{"formula": "the reaction CNC(CH3)(O)NC* → CNC(CH3)NC* + O* on Ni(111)", "xc": "rev-vdW-DF2", "C-O separation at the saddle point for the dissociating bond [Å]": 1.76, "abs(ν_imag) at the TS, rigid slab [cm-1]": 314, "Bader charge on the adsorbate in the transition state (net) [e]": -1.36, "ZPE correction to the forward barrier [eV]": -0.01}